Computed values

BaAu2Ga (space group Pmmn)
functional: r²SCAN
400–700 nm absorption cross section per volume of a sphere in water in the small-particle limit: 26 μm²/μm³
700–1350 nm absorption cross section per volume of a sphere in water in the small-particle limit: 4.7 μm²/μm³